Computed values

Within r2SCAN+rVV10, OH/α-quartz SiO₂(0001), geminal silanol density 9.7 nm⁻² (adsorbed without dissociation, 0.70/nm²) is found to have a shortest O-H···O hydrogen bond length, from surface H to acceptor O of 1.69 Å and a largest change in oxygen-hydrogen bond length on adsorption of 0.023 Å.